| Compound | Symmetry | System | Method | Shortest nitrogen-copper distance [Å] |
|---|---|---|---|---|
| Cu | Fm-3m | Al-N pair (Al on Cu's site and interstitial N), 108-site supercell, 4.05 Å apart, sharing 1 host neighbour, N beside 6 Cu | DFT-r2SCAN | 1.91 |